Calculated properties

* Pd4GeSb (space group #62): r²SCAN bulk modulus 140 GPa
* scandium hafnium nitride ScHfN2 (space group #166): PBEsol bulk modulus 246 GPa
* lithium scandium bromide Li3ScBr6 (space group #5): r²SCAN+rVV10 bulk modulus 21 GPa
* Nb2BS MAX phase: r²SCAN bulk modulus 191 GPa